Calculated properties

[DD-PBE0 on HSE06 geometries] diamond cubic silicon in Fd-3m, substitutional Zn dopant adjacent to interstitial Li, charge 0, spin 1/2, about C1 symmetry, nucleus: Si with 4 Si at 2.35 to 2.36 Å, 3.81 Å from the atom with the most spin (remark: probably depends on the cell's size; the isotropic part lacks core polarization): ²⁹Si a_iso = -5.25 MHz, A_dip(²⁹Si) (A∥ = A_iso + 2A_dip) = -3.10 MHz
[r²SCAN on HSE06 geometries] 4H-silicon carbide, B substituting for C adjacent to Cl substituting for C, 4H polytype, charge +1, spin 1/2, on the hexagonal site of C and the quasi-cubic site of C, about Cs symmetry, nucleus: Si with 3 C at 1.83 to 1.84 Å, 1 Cl at 2.49 Å and 3 Si at 2.61 to 2.62 Å, with the most spin (remark: the isotropic part lacks core polarization): ²⁹Si a_iso = -183 MHz, A_dip(²⁹Si) (A∥ = A_iso + 2A_dip) = -47.0 MHz